Simulation summary

formula & space group & system & method & remark & result \\
\hline
rock-salt BiSc & - & (001) face, slab thickness = 5.9 Å & BLYP & - & surface energy 0.31 J/m² \\
B33 ZrNi & Cmcm & (001) surface, 4.0 Å film & DFT (r2SCAN) & - & work function 3.96 eV \\
Cr2Nb2CN & P4mm, no. 99 & (110) face, slab thickness = 8.6 Å & DFT-PBEsol & - & density of states within about 0.2 eV of the Fermi level 0.638 states/eV per atom \\
ScIn2GaN4 & R-3m & - & DFT-PBEsol & - & lattice constant a 3.195 Å; lattice constant c 31.02 Å; density 7.274 g/cm³; mean distance to the nearest neighbour 2.226 Å; shortest distance between two atoms 2.180 Å \\
Li2NaRbO2 & Pmn21, no. 31 & (100) face, slab thickness = 5.2 Å & DFT-PBEsol & - & surface energy 0.42 J/m² \\
GaLiTe2 & R3m, no. 160 & - & PET-OMat-S (machine-learned potential) & - & bulk modulus 23 GPa \\
Rb2NiTe2 & Immm & (010) surface, 12.3 Å film & DFT-PBE & - & surface energy 0.34 J/m² \\
ordered Ge0.9Si0.1 & Cm, no. 8 & neutral Va_Ge (site 7 of 9), Si-rich limit, 30-atom supercell & rSCAN & doubtful: it includes the strain energy of another functional's geometry & formation energy 2.40 eV \\